DFT results

compound, space group, case, theory, remark, result
elementary step HCOOH* → COOH* + H* on CH2CHCH2-covered Ru(0001) with 2.9 preadsorbed CH2CHCH2 per nm², -, slab cell with a surface area of 1.02 nm², harmonic transition-state theory on r2SCAN+rVV10//rev-vdW-DF2, the same calculation in rev-vdW-DF2 missed its lab check on clean surfaces' barriers; any barrier to entering the layer is left out, "log10 of the reaction probability per collision from the gas (300 °C, if the layer doesn't block it) 0.0"
"interfacial N dangling bond backed by three Ga, with H added, in Si3N4 on the polar faces of GaN", -, "interface 2 (Si3N4 on N-polar GaN(000-1)), 1.1 Å into the GaN", DFT-r2SCAN, one site in one model; this method missed its lab check, N-H bond length (charge state 0) 1.024 Å; harmonic N-H stretch wavenumber (charge state 0) 3389 cm-1; anharmonic N-H stretch wavenumber (charge state 0) 3232 cm-1; harmonic N-D stretch wavenumber (charge state 0) 2476 cm-1; anharmonic N-D stretch wavenumber (charge state 0) 2392 cm-1
otherwise clean (110)-oriented GaSb surface, -, "reaction H* + H* → H2(g) (recombinative desorption) at two top atoms that face each other across a trough (Ga-H and Sb-H), in-plane supercell area 1.58 nm²", r2SCAN+rVV10, -, H-H distance at the transition state (a bond that the reaction forms) 1.31 Å; Ga-H distance at the transition state (a bond that the reaction breaks) 1.71 Å; Sb-H distance at the transition state (a bond that the reaction breaks) 1.89 Å; lower bound on the transition state's imaginary frequency 1069 cm-1
SiH3N(CH3)2 on Si-terminated C54 TiSi2(111) with 17.6 preadsorbed Ti atoms per nm², -, slab cell with a surface area of 1.36 nm², rev-vdW-DF2, this method missed its lab check on clean surfaces; the program warned about an electronic state; an adsorbed state may be short-lived; it may split as it lands, adsorption energy (negative if bound) -2.70 eV
amorphous InGaZnO_x (In/Ga/Zn molar ratio 1/4/1), -, "O atom (neighbours Ga at 1.85 Å (which has 4 O), Ga at 1.87 Å (4 O), Ga at 1.91 Å (5 O); 2.41 Å from the defect) at an O vacancy (charge +2; the missing O was bonded to 1 In and 3 Ga; nearest metals Ga at 2.1 Å, Ga at 2.2 Å, Ga at 2.3 Å, In at 2.5 Å and Ga at 3.1 Å)", r2SCAN with a full core hole, such values missed their lab check; a learned potential made the glass; includes a lasting rearrangement of the glass, shift of the onset of the O K-edge absorption (relative to the same atom without the defect) 0.14 eV; shift of the centroid of the O K-edge absorption (relative to the same atom without the defect) -0.24 eV
"rearranged form of amorphous HfO2 with F, then modified (added HF: 6.7 per nm²)", -, "recoil ejection of HfF5 from the surface, HfF5 with its shared ligands kicked outward normal to the surface, its Hf bonded to 2 surface F atoms and its F atoms making 3 bonds to surface Hf, Hf 1.62 Å under the uppermost atom, 1.19 nm², 0 K", r2SCAN molecular dynamics, "not checked against measurements; it probably comes clear as an ion, and the cost of making it neutral is counted; may be off, as the trajectory didn't conserve energy well; a learned potential made the glass", outward kinetic energy left to the HfF5 once it has escaped (estimated after a recoil of 12.83 eV) 0.13 eV
a single Ru adatom on two layers of pseudomorphic Rh on Cu(111), -, -, RPBE, "not checked against measurements; the adatom is metastable, as it's lower once it enters or rearranges the surface; the adatom is partly embedded, or the surface buckles under it; probably depends on the cell's size; functionals disagree on its spin; the added element's arrangement is assumed", hopping diffusion barrier in the easiest direction 0.112 eV; hopping diffusion barrier in the second easiest direction 0.112 eV
tetragonal zirconium trialuminide, I4/mmm, "unsupported (101) film with a thickness of 0.44 nm, made, D0₂₃ structure, symmetric Al-terminated slab of 9 layers, cut 0.49 Å above the next Al atomic plane", PBEsol on rescaled r2SCAN geometries, the relaxation wasn't fully converged; functionals differ widely on its moments, density of states at the Fermi level 1.06 states/(eV atom)
cubic hafnium mononitride, Fm-3m, "Sb_N defect, chemical potentials bounded by the elemental phases or spontaneous vacancy formation, competing compounds not considered", PBEsol on r2SCAN geometries, not checked against measurements, "solution energy (Hf-rich, Sb from bulk Sb) 6.82 eV; solution energy (N-rich, Sb from bulk Sb) 8.71 eV"
β-ZrF4(100), -, "ligand transfer F* + In(CH3)3 → CH3* + InF(CH3)2, which hands CH3 to a top Zr atom (originally bonded to 6 F), 1.54 nm² cell", ωB97M-V//r2SCAN+rVV10, r2SCAN+rVV10 missed its lab check on barriers; a lower path may exist; a more strongly bound state lies off this path, "overall barrier (largest rise from any state to a later one, desorption included) 2.15 eV"
clean (100)-oriented tungsten surface, -, "one impact of a neutral 25 eV He atom, at normal incidence, lateral offsets 1.86 Å and 1.91 Å from two W atoms at the top, surface at 0 K", r2SCAN molecular dynamics, "not checked against measurements; one trajectory, not a mean", "relaxed depth of the He that stays (below the host's highest atom, negative above it) 5.4 Å; distance from the He that stays to the nearest W atom (after relaxing) 1.91 Å; number of the slab's bonds left broken (between the atoms that remain, after relaxing) 0.00"
"formation of adsorbed H2O from Ru(OH)* and H*, leaving Ru*, on Al/Ru-terminated RuAl(110)", -, -, r2SCAN+rVV10//rev-vdW-DF2, this method puts whole depositions too far uphill; the slab's lower magnetic state isn't used, reaction energy (each species adsorbed separately) 1.04 eV